We ran the Bethe-Salpeter equation (on r²SCAN's bands, from G0W0's gap), with any spin-orbit correction on K2MgNb4O8 (R-3m, #166) (gap: G0W0) and found that its photon energy of the first bright exciton, with its try's spin-orbit shift is 2.28 eV.
We ran the Bethe-Salpeter equation (on r²SCAN's bands, from G0W0's gap), with any spin-orbit correction on NaMgScSe3 (R3m, #160) (gap: G0W0) and found that its photon energy of the first bright exciton, with its try's spin-orbit shift is 3.42 eV.
We ran derived from HSE06, and from the Bethe-Salpeter equation (on r²SCAN's bands, from G0W0's gap), with any spin-orbit correction on Na3NbO4 (C2/m, #12) and found that its photon energy of the first bright exciton, with its try's spin-orbit shift is 5.19 eV.
When NdInO3 (P63cm) (gap: G0W0) is calculated with derived from HSE06, and from the Bethe-Salpeter equation (on r²SCAN's bands, from G0W0's gap), with any spin-orbit correction, the photon energy of the first bright exciton, with its try's spin-orbit shift is 3.94 eV.